DFT results

Within LAK on r2SCAN geometries, an O atom (bonded to 1 Ga and 3 Zn; 2.73 Å from the defect) at an O vacancy holding one H (charge -1; as H on metal; the missing O was bonded to 2 In and 2 Zn; nearest metals In at 2.0 Å, Zn at 2.0 Å, In at 2.5 Å, Zn at 2.8 Å and Ga at 3.6 Å) in glassy InGaZnO4 (remark: such values missed their lab check; a learned potential made the glass; it may ionize in a larger cell; metals trap two of the electrons, and in HSE06 such forms are almost never as stable as charge +1) is found to have a quadrupole coupling C_Q of ¹⁷O of 3.42 MHz.